Relaxed structures from a DFT study of SiH3Cl adsorbed on Si-terminated NbSi2(10-12) precovered with 7.8 CH3 per nm²

They can include metastable forms and reference structures, such as a clean host or a free molecule. Learned potentials proposed many of the starting structures, and made any amorphous part.

A slab (C12ClH39Nb27Si61), relaxed in rev-vdW-DF2 with the first 45 atoms held:
140
Lattice="14.3393 0 0 -4.658 10.7008 0 0 0 25" pbc="T T F"
Si 10.837 1.617 6
Si 6.56 2.243 6.037
Si -0.275 5.184 6
Si 9.787 5.81 6.037
Si 2.952 8.751 6
Si -1.325 9.377 6.037
Si 13.782 0.504 6.487
Si 2.67 4.071 6.487
Si 5.897 7.638 6.487
Nb 8.364 0.541 6.881
Si 4.105 1.081 6.863
Nb 11.592 4.108 6.881
Si 7.332 4.648 6.863
Nb 0.479 7.674 6.881
Si 10.559 8.215 6.863
Nb 0.284 2.986 7.313
Nb 3.511 6.553 7.313
Nb 6.738 10.12 7.313
Nb 1.702 0.082 7.744
Nb 4.929 3.648 7.744
Nb 8.156 7.215 7.744
Si 9.119 3.031 7.763
Si -1.993 6.598 7.763
Si 1.234 10.165 7.763
Si 12.238 1.901 8.138
Si 1.126 5.468 8.138
Si 4.353 9.035 8.138
Si 6.803 2.023 8.588
Si 2.526 2.649 8.626
Si 10.03 5.59 8.588
Si 5.753 6.216 8.626
Si -1.082 9.157 8.588
Si 8.981 9.783 8.626
Si 9.748 0.911 9.076
Si -1.364 4.478 9.076
Si 1.863 8.045 9.076
Nb 4.331 0.947 9.47
Si 0.071 1.487 9.451
Nb 7.558 4.514 9.47
Si 3.298 5.054 9.451
Nb 10.785 8.081 9.47
Si 6.525 8.621 9.451
Nb 10.589 3.393 9.901
Nb -0.523 6.96 9.901
Nb 2.704 10.526 9.901
Nb 11.998 0.492 10.316
Si 5.09 3.436 10.336
Si 8.335 7.002 10.339
Nb 4.122 7.638 10.283
Si -2.796 10.546 10.31
Nb 0.897 4.075 10.395
Si 8.167 2.293 10.679
Si 11.399 5.86 10.695
Si 0.341 9.409 10.718
Si 1.747 6.677 11.102
Si 9.199 9.559 11.108
Si 12.877 3.087 11.224
Si 5.945 5.995 11.199
Si 5 10.227 11.164
Si 2.676 2.424 11.309
Si 8.922 4.941 11.746
Si -2.182 8.438 11.77
Si 5.671 1.362 11.891
Nb 3.537 5.001 11.945
Nb 0.28 1.265 12.003
Si -0.829 5.444 12.04
Nb 6.771 8.513 11.999
Si 10.302 1.88 12.065
Si 2.581 9.023 12.202
Nb 3.348 0.156 12.35
Nb 6.576 3.808 12.475
Nb 9.774 7.401 12.5
Nb 7.991 0.86 12.799
Nb 11.151 4.37 12.834
Nb 0.158 7.866 12.826
Si 4.417 7.426 12.852
Si 1.23 4.775 13.085
Si 12.354 1.816 13.206
Si 4.147 2.815 13.226
Si 7.496 6.282 13.211
Si -3.553 9.816 13.416
Si 8.92 3.137 13.64
Si -2.244 6.695 13.6
Si 8.301 9.981 13.59
Si 4.988 9.674 13.702
Si 1.022 10.236 13.668
Si 2.366 6.753 13.92
H 0.516 2.739 14.406
C 0.694 3.809 14.64
H 9.369 7.244 14.717
C 6.269 4.247 14.806
C 8.48 6.549 14.843
H 7.964 1.029 14.926
C 12.031 2.682 14.899
H 11.766 3.789 14.892
H -0.193 7.882 14.919
H 2.642 1.873 15.023
C 3.636 2.337 15.007
H -0.237 4.222 15.049
H 5.469 4.994 14.953
C -1.12 7.229 15.071
C 8.532 1.992 15.155
C -2.923 9.991 15.247
H 5.913 3.309 15.259
H 8.882 5.626 15.284
H -1.824 9.969 15.303
H 11.194 2.189 15.407
H 1.475 3.857 15.409
H 7.13 4.565 15.408
H 4.343 1.648 15.479
H 12.918 2.628 15.543
C 8.267 10.194 15.514
H 3.597 3.25 15.622
H -0.742 6.323 15.568
H 7.839 7.086 15.561
C 5.018 9.371 15.604
C 1.132 10.383 15.592
H 1.407 0.257 15.654
H 9.399 1.659 15.737
H 7.843 2.538 15.812
C 2.642 6.465 15.792
H -1.699 7.816 15.793
H 7.273 10.521 15.839
H 13.655 0.238 15.858
H 5.714 8.56 15.866
H 4.007 9.082 15.922
H -3.324 9.196 15.894
H 1.897 9.657 15.912
H 6.095 0.671 15.962
H 3.473 5.764 15.971
H 8.486 9.238 16.014
H 0.185 10.103 16.079
H 5.288 10.272 16.174
H 1.732 6.061 16.262
H 2.884 7.409 16.302
H 11.211 5.981 16.771
Cl 9.505 3.964 17.949
Si 10.547 5.747 18.081
H 9.585 6.841 18.38
H 11.555 5.621 19.168

A slab (C12H36Nb27Si60), relaxed in rev-vdW-DF2 with the first 45 atoms held:
135
Lattice="14.3393 0 0 -4.658 10.7008 0 0 0 27.5" pbc="T T F"
Si 10.837 1.617 6
Si 6.56 2.243 6.037
Si -0.275 5.184 6
Si 9.787 5.81 6.037
Si 2.952 8.751 6
Si -1.325 9.377 6.037
Si 13.782 0.504 6.487
Si 2.67 4.071 6.487
Si 5.897 7.638 6.487
Nb 8.364 0.541 6.881
Si 4.105 1.081 6.863
Nb 11.592 4.108 6.881
Si 7.332 4.648 6.863
Nb 0.479 7.674 6.881
Si 10.559 8.215 6.863
Nb 0.284 2.986 7.313
Nb 3.511 6.553 7.313
Nb 6.738 10.12 7.313
Nb 1.702 0.082 7.744
Nb 4.929 3.648 7.744
Nb 8.156 7.215 7.744
Si 9.119 3.031 7.763
Si -1.993 6.598 7.763
Si 1.234 10.165 7.763
Si 12.238 1.901 8.138
Si 1.126 5.468 8.138
Si 4.353 9.035 8.138
Si 6.803 2.023 8.588
Si 2.526 2.649 8.626
Si 10.03 5.59 8.588
Si 5.753 6.216 8.626
Si -1.082 9.157 8.588
Si 8.981 9.783 8.626
Si 9.748 0.911 9.076
Si -1.364 4.478 9.076
Si 1.863 8.045 9.076
Nb 4.331 0.947 9.47
Si 0.071 1.487 9.451
Nb 7.558 4.514 9.47
Si 3.298 5.054 9.451
Nb 10.785 8.081 9.47
Si 6.525 8.621 9.451
Nb 10.589 3.393 9.901
Nb -0.523 6.96 9.901
Nb 2.704 10.526 9.901
Nb 12.002 0.481 10.345
Si 5.121 3.453 10.33
Nb 0.89 4.065 10.28
Si 8.322 6.978 10.317
Nb 4.108 7.631 10.321
Si -2.815 10.55 10.294
Si 8.197 2.278 10.705
Si 11.442 5.856 10.698
Si 0.285 9.428 10.677
Si 12.856 3.065 11.125
Si 5.979 6.013 11.072
Si 2.727 2.465 11.219
Si 1.758 6.651 11.185
Si 4.964 10.228 11.241
Si 9.158 9.562 11.313
Si 5.678 1.387 11.786
Si 8.923 4.822 11.797
Si -2.202 8.457 11.773
Nb 0.357 1.406 11.962
Nb 3.534 4.953 12.015
Nb 6.741 8.453 12.008
Si 10.351 1.862 12.113
Si 2.404 9.007 12.067
Si -0.687 5.424 12.15
Nb 3.319 0.21 12.32
Nb 9.811 7.291 12.392
Nb 6.487 3.898 12.552
Nb 7.925 0.827 12.806
Nb 11.258 4.344 12.793
Nb 0.067 7.942 12.808
Si 12.398 0.725 12.925
Si 1.13 3.871 12.856
Si 4.061 2.71 13.238
Si 7.574 6.297 13.237
Si 4.45 8.714 13.176
Si -3.648 9.889 13.266
Si 0.936 10.278 13.511
Si -2.219 6.691 13.55
Si 1.757 6.111 13.744
Si 5.145 6.264 13.666
Si -0.991 2.968 13.794
Si 8.756 3.109 13.786
H 7.082 9.11 14.071
C 7.299 10.19 14.316
H 9.544 7.384 14.564
H 6.12 3.635 14.753
C 8.627 6.758 14.798
H 7.395 1.004 14.88
H 10.969 4.251 14.912
H -0.311 7.988 14.927
H 6.42 10.55 14.865
C 6.403 0.458 15.004
C 3.502 2.259 15.036
C 7.208 3.669 15.007
C 4.283 9.258 15.02
H 8.147 10.127 15.012
C 10.104 3.534 15.108
C -1.285 7.405 15.066
H 4.29 10.359 15.124
H 3.455 1.177 15.24
H 2.496 2.674 15.187
C -3.697 9.925 15.201
H 5.733 1.24 15.376
H 10.586 2.601 15.433
H 9.021 5.929 15.397
H 8.029 7.429 15.435
H 3.335 8.876 15.425
H 0.438 0.139 15.516
H 7.4 4.612 15.524
C 1.826 5.754 15.639
C 5.145 6.265 15.597
H -1.922 8.096 15.631
H 5.117 8.876 15.624
H -2.658 10.023 15.556
C -0.747 2.7 15.686
H 7.315 2.844 15.729
H -0.998 6.563 15.711
H 10.186 9.059 15.702
H 4.178 2.717 15.781
H 1.939 10.432 15.805
H 0.268 2.35 15.926
H 2.596 5.013 15.895
H 5.054 5.219 15.931
H 9.625 4.004 15.979
H 0.851 5.357 15.962
H 6.062 6.681 16.04
H 4.287 6.814 16.001
H 12.873 1.964 16.083
H -0.921 3.65 16.217
H 2.015 6.679 16.208
